* reaction Al(CH3CH(CH2)CH3)2(acac)* → Al(CH3CH(CH2)CH3)2* + acac* on Al-terminated RuAl(100), acac: acetylacetonate: r2SCAN+rVV10//rev-vdW-DF2 (remark: this method puts whole depositions too far uphill) ΔE of reaction with adsorbates at infinite separation 1.82 eV
* the reaction Ta(NH3)Br* → Ta(NH3)* + Br* on N-terminated ε-TaN(10-11): RPBE//rev-vdW-DF2 (remark: this method puts whole depositions too far uphill) ΔE of reaction with adsorbates at infinite separation 0.19 eV
* Rh(111) with a terrace F density of 9.1 per nm², etch step *RhF3 + *F → RhF4(g) (the Rh is an adatom, and takes F from the terrace), 0.99 nm² cell: RPBE//r2SCAN+rVV10 (remark: not checked against measurements; its electronic state is in doubt; r2SCAN+rVV10's magnetism here may be an artefact) ΔE_r for forming the adsorbed products, before they desorb -0.49 eV, reaction energy to the adsorbed product in its lowest form found -0.43 eV
* clean GaAs(110), reaction Ga(CH3)3(g) → Ga(CH3)2* + CH3* (dissociative adsorption; Ga(CH3)2 goes to the As atom and CH3 to the Ga atom) at two top atoms that surface each other across a trough (bare Ga and bare As), 1.35 nm² cell: ωB97M-V//r2SCAN+rVV10 (remark: not checked against measurements) E(product) − E(separated reactants) -1.10 eV
* the reaction MoOF* → MoF* + O* on Mo(110): RPBE//rev-vdW-DF2 (remark: this method puts whole depositions too far uphill) ΔE of reaction with adsorbates at infinite separation -0.21 eV
* *TaCl5 + *AlCl3 → *AlCl4 + *TaCl4 on Al-terminated Al3Ta(110): r2SCAN+rVV10//rev-vdW-DF2 (remark: this method puts whole depositions too far uphill; the program warned about an electronic state) ΔE of reaction with adsorbates at infinite separation -0.69 eV
* ZnF2* → ZnF* + F* on W(110): r2SCAN+rVV10//rev-vdW-DF2 (remark: this method puts whole depositions too far uphill; an adsorbate has partly split) ΔE of reaction with adsorbates at infinite separation -0.35 eV
* reaction Ru(MeCp)2* → Ru(MeCp)* + (MeCp)* on Ru(0001): optB88-vdW//rev-vdW-DF2 (remark: this method puts whole depositions too far uphill) ΔE of reaction with adsorbates at infinite separation -2.24 eV
* amorphous SiO2 with 4.1 OH per nm², reaction [C4H10O3P]* + Mo(cht)(CO)3 → [C4H10O3P]Mo(cht)(CO)2* + CO (Mo(cht)(CO)3 = tricarbonyl(cycloheptatriene)molybdenum) at a full inhibitor layer of butylphosphonic acid (bound by BuPO3H2 + OH* → PC4H10O3* + H2O; 3.4 per nm²), less one molecule per cell,, 1.45 nm² cell: HSE06-D3(BJ)//r2SCAN+rVV10 (remark: not checked against measurements; one patch of a glass that a learned potential made; the slab has a lower form) energy of the adsorbed products relative to the separated reactants 0.28 eV
* the reaction MoCl4* + Si* → MoCl3* + SiCl* on Si-terminated Mo3Si(110): RPBE//rev-vdW-DF2 (remark: this method puts whole depositions too far uphill) ΔE of reaction with adsorbates at infinite separation -0.55 eV
* a-Al2O3 (7.2 OH/nm²), reaction O-H* + MoCl5 → O-MoCl4* + HCl at a full inhibitor layer of ethanol (bound by EtOH + OH* → C2H5O* + H2O; 5.4 per nm²), less one molecule per cell,, 1.11 nm² cell: rev-vdW-DF2//r2SCAN+rVV10 (remark: not checked against measurements; one patch of a glass that a learned potential made; the slab has a lower form) reaction energy between isolated reactants and isolated products -0.44 eV
* dissociation of cyclo[CH2CH2CH2CH2CH]* into cyclo[CH2CH2CH2CHCH]* and H* on Sc/Si-terminated ScSi(010) (c < a < b setting): rev-vdW-DF2 (remark: not checked against measurements; the program warned about an electronic state) ΔE of reaction with adsorbates at infinite separation 0.39 eV